Calculated properties

formula; space group; case; theory; remark; result
Ir2Mg3Y3Zn; P31m, no. 157; -; DFT-PBEsol; -; electronic DOS in a window of about ±0.4 eV centered on the Fermi energy 0.633 states/eV per atom
YPt2Si; Pnma; -; DFT-PBEsol; -; electronic DOS in a window of about ±0.4 eV centered on the Fermi energy 0.374 states/eV per atom
Nb3Te4; P63/m, no. 176; -; WC; -; electronic DOS in a window of about ±0.4 eV centered on the Fermi energy 0.490 states/eV per atom
La2Ni3Zn5; P-4m2, no. 115; -; HISS; -; electronic DOS in a window of about ±0.4 eV centered on the Fermi energy 0.410 states/eV per atom
Y4Ru3Rh; P4/mmm; neutral Rh vacancy, 32-atom cell; DFT-PBEsol; -; electronic DOS in a window of about ±0.4 eV centered on the Fermi energy 0.725 states/eV per atom
monoclinic BaIrO3; C2/m; -; DFT-r2SCAN; -; "electronic DOS in a window of about ±0.4 eV centered on the Fermi energy 0.349 states/eV per atom; degree of spin polarisation around E_F -37.83 %; largest single-site spin moment (m_max) 0.594 Bohr magnetons"
As2Nb5Si; C2/c, no. 15; neutral As antisite on the Si site (As_Si), calculated in a cell of 32 atoms; DFT-r2SCAN; -; electronic DOS in a window of about ±0.4 eV centered on the Fermi energy 0.522 states/eV per atom
CaNbO3; R3c, no. 161; Na dopant on a Ca site (Na_Ca), 1-in-6 replacement; r2SCAN+rVV10; -; electronic DOS in a window of about ±0.4 eV centered on the Fermi energy 0.286 states/eV per atom
Zr8Cu2FeNi; P422; -; DFT-PBEsol; -; "electronic DOS in a window of about ±0.4 eV centered on the Fermi energy 1.214 states/eV per atom; mixing enthalpy with respect to I422 Zr4CuNi and I422 Zr4CuFe -0.499 meV atom⁻¹"
Yb5Sn3; I4/mcm; -; DFT-PBEsol; doubtful: it relaxed to a cell whose proportions differ from the given one's by over 8%; electronic DOS in a window of about ±0.4 eV centered on the Fermi energy 8.527 states/eV per atom
FeNi6Rh; P4/mmm, no. 123; Ru dopant on a Fe site (Ru_Fe), 1-in-4 replacement; DFT-r2SCAN; -; "electronic DOS in a window of about ±0.4 eV centered on the Fermi energy 1.014 states/eV per atom; degree of spin polarisation around E_F -64.48 %; net magnetic moment of the simulation cell (spin only) 33.3 Bohr magnetons; largest single-site spin moment (m_max) 3.163 Bohr magnetons"
AlB2; P6/mmm, no. 191; -; DFT-HSE06; -; electronic DOS in a window of about ±0.4 eV centered on the Fermi energy 0.113 states/eV per atom
HfTiNiSi2; Pmc21; -; MS-B86bl; -; "electronic DOS in a window of about ±0.4 eV centered on the Fermi energy 0.475 states/eV per atom; mixing enthalpy with respect to P4/mbm Ti2NiSi2 and P4/mbm Hf2NiSi2 3.895 meV atom⁻¹"
Zr2TiIn; P4/mmm; neutral Ti vacancy, 32-atom cell; r2SCAN+SOC; -; electronic DOS in a window of about ±0.4 eV centered on the Fermi energy 1.072 states/eV per atom
NiAl12; Im-3; neutral Al-on-Ni antisite, 52-atom cell; DFT-HSE06; -; electronic DOS in a window of about ±0.4 eV centered on the Fermi energy 0.320 states/eV per atom
Co3NRh; Pm-3m, no. 221; C dopant on a N site (C_N), 1-in-8 replacement; DFT-r2SCAN; -; "electronic DOS in a window of about ±0.4 eV centered on the Fermi energy 0.851 states/eV per atom; degree of spin polarisation around E_F -77.79 %; largest single-site spin moment (m_max) 1.854 Bohr magnetons"